{"compound": "intermetallic Ba2MnPt3Sn4", "space_group": "P-4m2", "system": "neutral vacancy on the tin sublattice (site 2 of 3), 30-atom cell", "method": "LDA", "density of states within about 0.4 eV of the Fermi energy [states/eV per atom]": 0.613, "degree of spin polarisation around EF [%]": -3.38, "net spin magnetization integrated over the cell [μB]": 10.69, "maximum local spin moment [μB]": 3.801}
{"compound": "hafnium platinum sulfide (Hf3PtS8)", "system": "neutral vacancy on the hafnium sublattice (site 1 of 2) in a sheet, 36-atom cell", "method": "HISS", "calculated maximum gap around the Fermi energy [eV]": 1.046, "maximum local spin moment [μB]": 0.521}
{"compound": "hafnium zinc silicide (Hf2ZnSi)", "space_group": "P21/m", "method": "PET-MAD-S 1.6 (machine-learned potential)", "ΔEf [eV atom⁻¹]": -0.60}
{"compound": "NiS2", "system": "Ir substituting for Ni in a sheet, 1 in 8", "method": "HSE06", "calculated maximum gap around the Fermi energy [eV]": 1.669, "calculated E_LUMO − E_HOMO [eV]": 0.000}
{"compound": "Hf3PTe3", "space_group": "P21/m", "system": "neutral native tellurium interstitial, 28-atom cell", "method": "HSE06", "density of states within about 0.4 eV of the Fermi energy [states/eV per atom]": 0.279}
{"compound": "scandium arsenide", "space_group": "P63/mmc", "system": "neutral native arsenic interstitial, 32-atom cell", "method": "rSCAN", "density of states within about 0.4 eV of the Fermi energy [states/eV per atom]": 0.212}
{"compound": "InGa3PAs3", "space_group": "P3m1", "system": "tellurium substitutional on phosphorus, 1 in 4", "method": "PBEsol+D3", "remark": "doubtful: it includes the strain energy of another functional's geometry", "ΔE_sub [eV]": 0.50}
{"compound": "intermetallic CsRbPb2Bi2(010) slab", "space_group": "Imm2", "system": "7.0 Å film", "method": "HSE06", "calculated VBM–CBM gap [eV]": 1.24}
{"compound": "strontium ruthenium cobalt silicide (Sr2RuCoSi2)", "space_group": "P-4m2", "method": "PBEsol", "density of states within about 0.4 eV of the Fermi energy [states/eV per atom]": 0.586}
{"compound": "rubidium potassium selenide (RbKSe5)", "space_group": "Cm", "system": "(010) surface plane, 21.0 Å film", "method": "LDA", "remark": "doubtful: the cells may differ in a second way, such as a distortion that only some of them made, so their differences needn't come from the stated change", "conduction band minimum below the vacuum level [eV]": 3.60}
{"compound": "intermetallic ScIrRh6", "space_group": "Fm-3m", "system": "lutetium substitutional on scandium, 1 in 4", "method": "r²SCAN", "ΔE_sub [eV]": 0.48}
{"compound": "palladium silver fluoride (PdAg2F5)", "space_group": "P-1", "system": "neutral vacancy on the fluorine sublattice (site 3 of 3), 32-atom cell", "method": "r2SCAN+D3(BJ)-ATM", "net spin magnetization integrated over the cell [μB]": 3, "maximum local spin moment [μB]": 0.678}